HSE06 on r²SCAN+rVV10 geometries gives planar layered-hexagonal GaN, constrained flat (lattice-matched in plane to wurtzite (0001), biaxially strained by +1%) (remark: this method missed its lab check) a theoretical bandgap energy of 3.11 eV.
HSE06 on r²SCAN+rVV10 geometries gives P21/c HfO2 with 3.12% of the cations replaced by Co, charge-balanced by O vacancies at 1.56% site concentration (zero pressure, one Hf31CoO63 SQS) (remark: not checked against measurements) a theoretical bandgap energy (counting any defect levels) of 4.53 eV.
HSE06 on r²SCAN+rVV10 geometries gives wurtzite AlN doped with Sc (50% of all cation sites), with the dopants filling adjacent c-planes in sequence (stress: 0, cell: Al24Sc24N48, polarization reversal path: lowest found without constraints, formula units switched: 48) a theoretical bandgap energy (at the transition state) of 3.99 eV.
HSE06 on r²SCAN+rVV10 geometries predicts that AlN, layered hexagonal, buckling suppressed by constraint, cation-site dopants Zn (25%) and Zr (25%) (zero pressure, one Al24Zn12Zr12N48 SQS) (remark: this method missed its lab check) has a theoretical bandgap energy (counting any defect levels) of 1.85 eV.
HSE06 on r²SCAN+rVV10 geometries gives the antipolar Pbca polymorph of Hf0.5Zr0.5O2 co-substituted with yttrium (6.25% of metal sites) and germanium (3.12% of metal sites) and compensated by oxygen vacancies (1.56% of oxygen sites) (zero pressure, one Zr15Hf14Y2GeO63 SQS) (remark: not checked against measurements) a theoretical bandgap energy (counting any defect levels) of 5.37 eV.
HSE06 gives Hf0.5Zr0.5O2 in the polar orthorhombic Pca2_1 structure with Al replacing 3.12% and Ga replacing 3.12% of the cations, charge-balanced by vacancies on 1.56% of the O sites (zero pressure, one Hf15Zr15AlGaO63 SQS) (remark: not checked against measurements) a theoretical bandgap energy (counting any defect levels) of 5.19 eV.
HSE06 gives vacancy-compensated Sr-doped Pca2₁ Hf0.75Zr0.25O2, Sr on 3.12% of cation sites and vacancies on 1.56% of O sites (zero pressure, one Hf23Zr8SrO63 SQS) (remark: not checked against measurements) a theoretical bandgap energy (counting any defect levels) of 5.17 eV.
HSE06 on r²SCAN+rVV10 geometries predicts that La:ZrO2 (polar Pca2_1, 12.5% cation substitution, adjacent cation planes ⊥ a filled in sequence, compensating vacancies on 3.12% of O sites) (stress: 0, cell: Zr28La4O62, polarization reversal path: lowest found without constraints, formula units switched: 32) (remark: a more distorted form of the stress-free polar phase is lower) has a theoretical bandgap energy (at the transition state) of 4.62 eV.
HSE06 on r²SCAN+rVV10 geometries gives wurtzite MgO with 8 Be for Mg in 16 formula units (one SQS supercell relaxed to zero stress, P1 symmetry) (remark: not checked against measurements; the wurtzite cell's phonons weren't tested) a theoretical bandgap energy of 6.38 eV.
HSE06 on r²SCAN+rVV10 geometries gives antipolar orthorhombic Pbca Hf0.5Zr0.5O2 with a silicon cation fraction of 6.25% (epitaxially strained to the (111) plane of the polar phase at +2% biaxial strain, in its own lowest-energy orientation, single Hf15Zr15Si2O64 SQS) (remark: not checked against measurements) a theoretical bandgap energy (counting any defect levels) of 5.19 eV.
HSE06 on r²SCAN+rVV10 geometries predicts that non-polar orthorhombic HfO2 (space group Pbcn) doped with 3.12 cat.% Pb and charge-balanced by oxygen vacancies on 1.56% of oxygen sites (zero pressure, one Hf31PbO63 SQS) (remark: not checked against measurements) has a theoretical bandgap energy (counting any defect levels) of 4.63 eV.
HSE06 gives wurtzite GaN with Sr on 4.17% of the cation sites and Hf on 4.17% of the cation sites (stress-free, one quasi-random Ga44Sr2Hf2N48 cell) (remark: this method missed its lab check) a theoretical bandgap energy (counting any defect levels) of 2.87 eV.
r2SCAN predicts that antipolar orthorhombic (Pbca) ZrO2 co-doped with 3.12 cat.% Ga and 3.12 cat.% Nb (zero pressure, one Zr30GaNbO64 SQS) (remark: not checked against measurements) has a theoretical bandgap energy (counting any defect levels) of 3.60 eV.
r²SCAN+rVV10 gives zinc blende AlN with Sc on 20.8% of the cation sites (stress-free, one quasi-random Al38Sc10N48 cell) (remark: the same calculation in HSE06 missed its lab check) a theoretical bandgap energy (counting any defect levels) of 3.46 eV.
PBEsol predicts that wurtzite AlN with B on 8.33% of the cation sites ((0001) film at +3% biaxial strain, one quasi-random Al44B4N48 cell) (remark: the same calculation in HSE06 missed its lab check) has a theoretical bandgap energy (counting any defect levels) of 3.60 eV.
LDA predicts that Ca and Ti co-doped wurtzite Al0.67Sc0.33N (4.17% and 4.17% of cation sites, respectively) (zero pressure, one Al28Sc16Ti2Ca2N48 SQS) (remark: the same calculation in HSE06 missed its lab check) has a theoretical bandgap energy (counting any defect levels) of 2.48 eV.
DD-PBE0 on r²SCAN+rVV10 geometries gives the Ruddlesden-Popper phase Sr2HfO4 ((001) film, 0% epitaxial strain, P42/ncm structure) (remark: not checked against measurements) a theoretical bandgap energy of 6.12 eV.
r²SCAN+rVV10 gives rutile TiO2 with 1 In for Ti and 1 F for O in 8 formula units (lowest arrangement found, stress-free, space group Cm) (remark: not checked against measurements) a theoretical bandgap energy of 2.46 eV.
HSE06 on r²SCAN+rVV10 geometries gives wurtzite GaN with 8.33% In on the cation sublattice (zero pressure, one Ga44In4N48 SQS) (remark: this method missed its lab check) a theoretical bandgap energy (counting any defect levels) of 2.93 eV.
HSE06 on r²SCAN+rVV10 geometries gives polar orthorhombic (Pca21) Hf0.5Zr0.5O2 with In on 12.5% of the cation sites and Nb on 12.5% of the cation sites (stress-free, one quasi-random Hf12Zr12In4Nb4O64 cell, uniform polarization reversal with oxygen crossing the cation planes, through Pbcm) a theoretical bandgap energy (at the transition state) of 4.62 eV.
HSE06 on r²SCAN+rVV10 geometries predicts that layered hexagonal (held flat) Al0.83Sc0.17N with O on 6.25% of the anion sites and compensating vacancies on 2.08% of the cation sites (stress-free, one quasi-random Al39Sc8N45O3 cell) (remark: this method missed its lab check) has a theoretical bandgap energy (counting any defect levels) of 3.75 eV.
PBEsol gives wurtzite AlN with 8.33% Sc on the cation sublattice (zero pressure, one Al44Sc4N48 SQS) (remark: the same calculation in HSE06 missed its lab check) a theoretical bandgap energy (counting any defect levels) of 4.01 eV.
PBEsol gives silicon-doped tetragonal ZrO2 (P42/nmc) at 6.25% cation substitution, dopants stacked in consecutive adjacent cation planes normal to the polar structure's c axis (supercell of Zr30Si2O64, σij = 0 for all components) (remark: not checked against measurements) a theoretical bandgap energy (counting any defect levels) of 4.08 eV.
HSE06 on r²SCAN+rVV10 geometries gives wurtzite AlN with Ca on 12.5% of the cation sites and Si on 12.5% of the cation sites (stress-free, one quasi-random Al36Ca6Si6N48 cell, lowest unconstrained path found for polarization reversal in 48 formula units) a theoretical bandgap energy (at the transition state) of 3.78 eV.
HSE06 on r²SCAN+rVV10 geometries gives wurtzite GaN with Zn on 18.8% of the cation sites and compensating vacancies on 6.25% of the N sites (stress-free, one quasi-random Ga39Zn9N45 cell, lowest unconstrained path found for polarization reversal in 48 formula units) a theoretical bandgap energy (at the transition state) of 1.74 eV.
HSE06 on r²SCAN+rVV10 geometries gives the 4-formula-unit perovskite SrTiO3 cell containing 1 Ca in place of Ti and 1 vacant O site (space group Cm, lowest-energy configuration sampled, fully relaxed at zero pressure) (remark: not checked against measurements; the perovskite cell is partly reconstructed) a theoretical bandgap energy of 3.77 eV.
HSE06 on r²SCAN+rVV10 geometries predicts that Ta- and N-doped o-HfO2 (Pca2₁), Ta on 6.25% of cation sites and N on 3.12% of anion sites (stress-free cell, one SQS of composition Hf30Ta2O62N2, uniform +P to -P reversal, polar ↔ spacer layers) has a theoretical bandgap energy (at the transition state) of 5.36 eV.
PBEsol gives planar-constrained hexagonal h-Al0.67Sc0.33N with 16.7% of the cations replaced by B (lattice-matched in plane to wurtzite (0001), biaxially strained by +3%, one SQS supercell (Al24Sc16B8N48)) (remark: the same calculation in HSE06 missed its lab check) a theoretical bandgap energy (counting any defect levels) of 1.36 eV.
DD-PBE0 on r²SCAN+rVV10 geometries predicts that perovskite BaTiO3 with 1 Hf for Ti in 8 formula units (stress-free, space group R3m) (remark: not checked against measurements) has a theoretical bandgap energy of 4.06 eV.
HSE06 on r²SCAN+rVV10 geometries predicts that polar o-phase (Pca21) HfO2 containing uncompensated O vacancies at a site concentration of 6.25% (supercell of Hf32O60, σij = 0 for all components) (remark: not checked against measurements) has a theoretical bandgap energy (counting any defect levels) of 1.44 eV.
DD-PBE0 on r²SCAN+rVV10 geometries predicts that the perovskite phase of SrTiO3 ((001) film clamped to the lattice of SrMoO3, space group Ima2) (remark: not checked against measurements) has a theoretical bandgap energy of 3.72 eV.
HSE06 on r²SCAN+rVV10 geometries gives zinc blende AlN doped with 8.33% Dy on the cation sites (zero pressure, one Al44Dy4N48 SQS) (remark: this method missed its lab check; 4f levels left out) a theoretical bandgap energy (counting any defect levels) of 4.21 eV.